Simulation summary

crystal, symmetry, method, result
BaCu2O4, P4/mnc, "a learned potential, on slabs that it relaxed and DFT didn't", "area-weighted surface energy of the Wulff shape (MLIP-relaxed slabs, no DFT relaxation) 0.67 J m⁻²; area fraction of the dominant facet family in the Wulff shape (MLIP-relaxed slabs, no DFT relaxation) 80 %; equilibrium crystal shape (ECS) flatness (slabs relaxed by ML potential, not DFT) 1; equilibrium crystal shape (ECS) elongation from MLFF-relaxed slabs without DFT relaxation 2.69; Wulff shape sphericity (MLIP-relaxed slabs, no DFT relaxation) 0.77"
monoclinic BiHf23O48, No. 8, DFT (r2SCAN), V/N 11.2 A^3/atom
CuZn2Al, Pmm2, DFT (r2SCAN), shear modulus of elasticity 57 GPa; Young's modulus E 147 GPa
triclinic Li11Ti5O16, No. 2, DFT (r2SCAN), shear modulus of elasticity 73 GPa; Young's modulus E 180 GPa
orthorhombic LiMg2AlV4O8, No. 21, "r2SCAN+U, without spin-orbit coupling, averaged at 300 K, over all directions", direction-averaged hole mass 2.08 m₀
monoclinic PbY8Ta3O21, No. 5, r2SCANh, computed bandgap 1.81 eV
tetragonal MnFe3, No. 123, DFT (r2SCAN), E_form 0.08 eV/atom
cubic CaPdTe, No. 216, hybrid DFT (HSE06), computed minimum vertical gap between the valence and conduction bands 0.87 eV